First-principles data

compound, space group, case, functional, remark, result
pair of neutral Kr and Sb atoms in vacuum, -, "lowest-lying state found, central collision (b = 0), energy in the centre-of-mass frame", scalar-relativistic LDA, not checked against measurements, classical turning point at 1000 eV 0.684 Å; classical turning point at 3000 eV 0.4801 Å
alpha-quartz silica, -, "aluminum–hydrogen complex (Al_Si–H_i), charge -1, spin 1/2, about C1 symmetry, nucleus: O with 1 Si at 1.57 Å and 1 Al at 1.73 Å, 2.42 Å from the atom with the most spin", HSE, this charge is never the stable one, local p-channel spin population (PAW-sphere projection) 0.025 electrons
reaction POBr(g) + e⁻ → PBr(g) + O⁻(g), -, -, ωB97M-V//ωB97X-D3(BJ), not checked against measurements, 0 K thermochemical threshold energy 5.07 eV
atomic N adsorbed on Ni-terminated δ-Ni2Si(100) (axes b < a < c), -, -, RPBE//rev-vdW-DF2, the same calculation in rev-vdW-DF2 missed its lab check, "E_f (vs. NH3(g), H2(g)) 1.36 eV"
a-Si3N4 with an areal density of 4.3 per nm² for NH2 and 4.3 per nm² for NH, -, "reaction N-H* + Ru(EtCp)(dmpd) → N-Ru(dmpd)* + EtCpH (Ru(EtCp)(dmpd) = (2,4-dimethylpentadienyl)(ethylcyclopentadienyl)ruthenium), 1.16 nm² supercell", r2SCAN+rVV10, not checked against measurements; its edge-sharing tetrahedra may be unusually reactive; one patch of a glass that a learned potential made; the slab has a lower form, "reaction energy before product desorption, relative to the separated reactants 0.61 eV; net reaction energy with reactants and products at infinite separation 1.54 eV; E_des of the gaseous product 0.92 eV"
"(3-aminopropyl)triethoxysilane adsorbed on Mo(110), with half a layer of O in threefold hollows (2×1)", -, "coverage 0.55 per nm², intact", rev-vdW-DF2, not checked against measurements, adsorption energy E_ads (negative = exothermic) -2.00 eV
gas-phase ligand-exchange reaction SiCl(CH3)3 + Zn(C2H5)2 → SiCl(CH2CH3)(CH3)2 + Zn(C2H5)(CH3), -, -, r2SCAN-D4 on a saddle from the learned potential OrbMol-v2, not checked against measurements; DFT didn't confirm this saddle, singlet transition-state energy without ZPE relative to the free reactants 157.9 kJ mol⁻¹
monoclinic HfO2, P21/c, "Sn on Hf's site, net spin 1 μB at charge -1 and 0 μB at charge -2", DD-r2SCAN, one charge is never the lowest (negative U); such values missed their lab check, "structural relaxation energy of the q = -1 state from the atomic positions of the q = -2 state 1.24 eV; Huang-Rhys parameter for charge state -1, from the relaxed geometry of charge state -2 25; effective mode energy in charge state -1, one-dimensional -1/-2 configuration coordinate 44 meV; structural relaxation energy of the q = -2 state from the atomic positions of the q = -1 state 1.17 eV; Huang-Rhys parameter for charge state -2, from the relaxed geometry of charge state -1 25; effective mode energy in charge state -2, one-dimensional -1/-2 configuration coordinate 42 meV"
amorphous InGaZnO4 with 6.9 OH per nm², -, "C atom (in C5HF6O2; bonded to 3 F and C; one of 2 alike) of reacted hexafluoroacetylacetone (enol) (split into C5HF6O2 (on Ga) and H (on O)), coverage 0.86 per nm²", r2SCAN+rVV10, "one small patch, and a learned potential made the glass; the surface is metastable, as it has a lower form; other products may be lower", smallest bond length d(C–F) 1.34 Å; longest C–F bond 1.35 Å; bond distance R(C–C) 1.53 Å; vertical distance above the highest heavy atom of the adsorbate-free surface 2.7 Å
Ru, P63/mmc, "solute Au on the (0001) surface, unreconstructed, with the A step (close-packed, with a square microfacet), on the vicinal (01-19) surface with terraces 10.5 Å wide on average, between A and B steps in turn, one Au per 8.1 Å of step, with Au in place of a top-layer Ru atom in the terrace's middle", GGA-PBEsol, converged only to about 0.04 eV, work-function shift Δφ with respect to the clean surface 0.02 eV
"Al-substituted rutile TiO2 with interstitial hydrogen (8-f.u. supercell, 1 Al_Ti, 1 H_i)", -, "(101) film with in-plane lattice fixed to IrO2, most favorable arrangement found, P1 symmetry, in the ideal rutile frame, one domain, fixed-cell response at 0 K", GGA-PBEsol, "the same calculation in r2SCAN+rVV10 missed its lab check; for one orientation of the dopants; the cell is polar, so this may be a frozen ferroelectric's response; undoped rutile TiO2 comes out much too soft", ⟨εs⟩ 155; static dielectric constant εs normal to the film plane 169; static k-value in the a direction 183; static relative permittivity along the b axis 112; total (ionic + electronic) dielectric constant in the c direction 169
gas-phase reaction e + C2F2 → C2F + F⁺ + 2e, -, parent molecule: difluoroacetylene, PBE0-D3(BJ)//ωB97X-D3(BJ), -, 0 K thermochemical threshold energy 22.81 eV
"(benzene)(1,3-cyclohexadiene)ruthenium adsorbed on bare TiN(100)", -, "coverage 0.86 × 10¹⁴ cm⁻², molecular state", rev-vdW-DF2, "the same calculation in r2SCAN+rVV10 missed its lab check; partly dissociated, with a bond stretched by over 18%", adsorption energy E_ads (negative = exothermic) -0.84 eV
Rh (single atom) / pristine free-standing graphene, -, as adsorbed, r2SCAN+rVV10, this method missed its lab check, magnitude of z relative to the sheet midplane 1.80 Å
TiC, Fm-3m, "dissolved Au, rich limits set by the pure elements or spontaneous vacancies, ignoring other compounds", PBEsol on r2SCAN geometries, the same calculation in r2SCAN missed its lab check, "equilibrium activation energy Q for diffusion via C vacancies in the Ti-rich limit, measured from its lowest-energy site 2.92 eV; equilibrium activation energy for diffusion by the C vacancy mechanism, relative to its most stable site (C-rich limit) 3.59 eV"
N at the asymmetric 104° grain boundary (2 -3 5)/(-1 0 -1) in MnP-type NiSi, -, "lowest configuration found in the search, areal density 3.16 solute atoms/nm²", RPBE, not checked against measurements; the solute changed the boundary's structure; a lower structure may exist; may depend on the cell's size, "avg. per-solute segregation energy (ref. ground-state site in bulk NiSi, negative = attractive) -2.23 eV"
"GaN(0001), with three Cl for every four top Ga atoms", -, "band of the Ga-Cl stretch of Cl bonded to Ga (mixed with the motion of the slab's own bonds; 3 modes per cell), 1.0 nm² cell", GGA-PBEsol, "the slab has an unscreened polarization field; less sure, as it couples to atoms that were held", mean harmonic wavenumber weighted by IR intensity 395 cm⁻¹
B-Ta2O5, C2/c, "Si on O's site, on the 4e site with 2 Ta neighbours at a mean 1.91 Å", DD-RSH-CAM, not converged with the cell's size, (2+/+) charge transition level above the VBM 4.92 eV; (2+/+) charge transition level below the CBM 0.73 eV; (+/2-) charge transition level above the VBM 5.18 eV; (+/2-) charge transition level below the CBM 0.48 eV
amorphous Al2O3 with 7.2 OH per 100 Å² of surface, -, "reaction O-H* + Mo(NtBu)2(NMe2)2 → O-Mo(NtBu)2(NMe2)* + HNMe2 (Mo(NtBu)2(NMe2)2 = bis(tert-butylimido)bis(dimethylamido)molybdenum) at a full inhibitor layer of bis(dimethylamino)dimethylsilane (bound by SiMe2(NMe2)2 + H* → SiC4H12N* + C2H7N; 1.8 per nm²), 1.11 nm² slab cell, gas phase at 10 Pa", transition-state theory on r2SCAN+rVV10, not checked against measurements; an unconfirmed saddle; crowded by its periodic images; one patch of a glass that a learned potential made; the separated products may be too high; the slab has a lower form; with estimated vibrations, "log10 of the site-normalised net rate (s⁻¹) at 150 °C, parallel reactions not considered -12.7; log10 of the site-normalised net rate (s⁻¹) at 250 °C, parallel reactions not considered -11.5; log10 of the site-normalised net rate (s⁻¹) at 350 °C, parallel reactions not considered -10.7"
pristine CoSi2(111) terminated by a complete Si–Co–Si triple layer, -, "C atom (bonded to 3 H and C) of intact adsorbed BuSH, adsorbed at a surface density of 0.91 × 10¹⁴ per cm²", r2SCAN ΔSCF on r2SCAN+rVV10 geometries, not checked against measurements; the hole is probably overscreened in this small cell, "core-level C 1s binding-energy shift (relative to C bonded to 3 H and C in gaseous BuSH, after adding the adsorbate-free surface's work function) -0.60 eV; final-state (screening) part of the C 1s shift (relative to C bonded to 3 H and C in gaseous BuSH, after adding the adsorbate-free surface's work function) -1.35 eV"
wurtzite AlN with La on 8.33% of the cation sites, -, "(0001) film at +2% biaxial strain, one quasi-random Al44La4N48 cell", HSE06 on r2SCAN+rVV10 geometries, this method missed its lab check, computed electronic band gap (counting any defect levels) 4.16 eV
Hf5Rh2In4, Pbam, "at the r2SCAN equilibrium geometry, lattice constants ordered c < a < b", r2SCAN + SOC, -, Sharvin conductance per unit area through the (001) plane 0.361 ×10¹⁵ S/m²; Sharvin conductance per unit area through the (100) plane 0.117 ×10¹⁵ S/m²; Sharvin conductance per unit area through the (010) plane 0.0691 ×10¹⁵ S/m²; Sharvin conductance per unit area through the (110) plane 0.111 ×10¹⁵ S/m²; Sharvin conductance per unit area through the (101) plane 0.334 ×10¹⁵ S/m²; Sharvin conductance per unit area through the (011) plane 0.355 ×10¹⁵ S/m²
"e + ZrF(OH)3 → OH + ZrF(OH)2+ + 2e (dissociative ionization, gas phase)", -, -, B2GP-PLYP-D3(BJ)//ωB97X-D3(BJ), not checked against measurements, 0 K thermochemical threshold energy 12.28 eV
Ag_Co defect 4.3 Å beneath the Co/Si-terminated (100) surface of CoSi, -, -, BEEF-vdW on rescaled rev-vdW-DF2 geometries, the same calculation in rev-vdW-DF2 missed its lab check on pure metals; the clean slab may be magnetic, substitution energy of Ag for Co relative to solid Ag and ferromagnetic bulk Co 3.08 eV